Computed values

isolated neutral Mg–Pt atom pair, lowest-energy electronic solution found, head-on encounter, energy as E$_{CM}$ by scalar-relativistic MP2 (remark: not checked against measurements) → classical turning point at 300 eV 0.784 Å
dehydrated a-SiO$_2$ (strained, exposed Si sites, 1.4 free OH nm⁻²), Hf atom (in Cl3Hf; bonded to 3 Cl, and to O of the surface) of the adsorbed product of the step O-H* + HfCl4 → O-HfCl3* + HCl, θ = 0.69 nm⁻² by PBEsol ΔSCF on r²SCAN+rVV10 geometries (remark: not checked against measurements; one small patch, and a learned potential made the glass; the surface is metastable, as it has a lower form; the product may have lower forms; less sure for a transition metal in a compound) → shift in Hf 4f7/2 core ionisation energy relative to hafnium attached to 4 Cl in HfCl$_4$ gas -0.94 eV
CCHCH$_2$CHCCH$_2$CH$_2$CHO* dissociation to CCHCH$_2$CCCH$_2$CH$_2$CHO* + H* at the (0001) surface of ruthenium by harmonic transition-state theory on r²SCAN+rVV10//rev-vdW-DF2 (remark: the same calculation in rev-vdW-DF2 missed its lab check on barriers) → log10 of the forward rate constant in s⁻¹ at 200 °C 12.7, log10 of the forward rate constant in s⁻¹ at 300 °C 12.8, log10 of the forward rate constant in s⁻¹ at 400 °C 12.9, log10(k$_{rev}$/s⁻¹) at 300 °C, per site at unit coverages 5.7
gaseous CrO2H(OiPr), name: hydrido(isopropoxo)dioxochromium by binary-encounter-Bethe (BEB) theory on Hartree-Fock orbitals with an ωB97M-V threshold (remark: not checked against measurements; its ionization threshold is unsure; Hartree-Fock's electronic state may differ from DFT's) → total electron ionization cross section at 100 eV 14.4 Å², total electron ionization cross section at 200 eV 12.3 Å², total electron ionization cross section at 500 eV 7.62 Å², total electron ionization cross section at 1000 eV 4.73 Å²
amorphous InGaZnO$_4$ surface with an OH density of 6.9 nm⁻², reaction O-H* + O-Ta(NMe2)4* → (O)2Ta(NMe2)3* + HNMe2 (later ligand exchange; following O-H* + Ta(NMe2)5 → O-Ta(NMe2)4* + HNMe2; the grafted Ta is bonded to two O of the surface), 1.16 nm² supercell by ωB97M-V//r²SCAN+rVV10 (remark: not checked against measurements; one patch of a glass that a learned potential made) → reaction energy including product desorption 1.74 eV, reaction energy, final state = products on the surface before desorption 0.73 eV, E$_{des}$ of the gaseous product 1.01 eV
Si(100)-(2×1):H surface (one H per dimer atom) after substitution of Cl for H at 1.7 sites/nm², recoil ejection of Cl from the surface, 5.013 eV primary knock-on atom Cl in the topmost position, 1 Cl–Si bond to the slab, directed along the normal toward vacuum, 1.18 nm² cell, 0 K, one simulation by r²SCAN molecular dynamics → local magnetic moment in the atomic spheres of the Cl at 10.18 fs 0.00 μ_B, local magnetic moment in the atomic spheres of the Cl at 22.52 fs 0.00 μ_B, local magnetic moment in the atomic spheres of the Cl at 35.72 fs 0.00 μ_B, local magnetic moment in the atomic spheres of the Cl at 55.52 fs 0.35 μ_B, local magnetic moment in the atomic spheres of the Cl at 77.52 fs 0.46 μ_B
amorphous In-Ga-Zn-O (In:Ga:Zn = 4:2:3), O atom (bonded to 1 In and 3 Zn; 3.72 Å from the defect) at interstitial H (charge +1; as a hydroxyl; nearest metals Zn at 2.3 Å, Zn at 2.4 Å, Zn at 2.4 Å, In at 2.5 Å and Ga at 3.0 Å) by r2SCAN (remark: such values missed their lab check; a learned potential made the glass) → ¹⁷O quadrupole coupling constant (C_Q) -3.27 MHz, quadrupole asymmetry parameter η 0.57
amorphous HfO$_2$ surface with an OH density of 6.7 nm⁻², reaction O-H* + Hf(NMe2)4 → O-Hf(NMe2)3* + HNMe2 (Hf(NMe2)4 = tetrakis(dimethylamido)hafnium) at a full inhibitor layer of 1,3-dimethylimidazol-2-ylidene (bound by IMe + H* → C5H9N2*; 0.8 per nm²), surface cell area 1.19 nm² by rev-vdW-DF2//r²SCAN+rVV10 (remark: not checked against measurements; one patch of a glass that a learned potential made) → transition-state energy relative to the separated reactants -1.60 eV, E$_{TS}$(inhibited) − E$_{TS}$(uninhibited), each at its best site 0.07 eV, reaction energy with the products still adsorbed, referenced to the separated reactants -2.88 eV, ΔE, separated reactants → separated products -1.90 eV
gas-phase reaction Rh(allyl)(cod) → Rh(cod) + allyl, cod: 1,5-cyclooctadiene by a collision-limit estimate on ωB97M(2)//PBE0-D3(BJ) (remark: not checked against measurements; far from the other functionals) → log10(k∞,max/s⁻¹) at 200 °C -18.0, log10(k∞,max/s⁻¹) at 300 °C -11.3, log10(k∞,max/s⁻¹) at 400 °C -6.7
substitutional Si on Al sites at the Al$_3$Sc(111)/TaN(0001) interface (WC-type TaN, Ta-terminated), one solute per 0.87 nm² of interface, lattice-matched at 1:4 surface cells with a 0° twist, mismatch strain of -1.6% and -1.6% taken up by TaN by RPBE (remark: the same calculation in r2SCAN missed its lab check; an idealized interface, with no sites tried inside the TaN; the conductor would break within itself first) → change in ideal work of separation per segregant atom, Rice-Wang thermodynamic model, segregant on the TaN fracture surface (negative if embrittling) 0.30 eV
amorphous In-Ga oxide (In:Ga = 1:5), O atom (bonded to 1 In and 3 Ga; 2.71 Å from the defect) at an O vacancy (charge +2; the missing O was bonded to 3 Ga; nearest metals Ga at 2.0 Å, Ga at 2.1 Å, Ga at 2.5 Å, In at 3.0 Å and Ga at 3.3 Å) by r2SCAN (remark: such values missed their lab check; a learned potential made the glass) → ¹⁷O quadrupole coupling constant (C_Q) -1.57 MHz, quadrupole asymmetry parameter η 0.43
the gas-phase ion-pair formation e⁻ + Li(OAc) → Li⁺ + OAc⁻ + e⁻ by PBE0-D3(BJ)//ωB97X-D3(BJ) (remark: not checked against measurements) → thermochemical threshold at 0 K 7.44 eV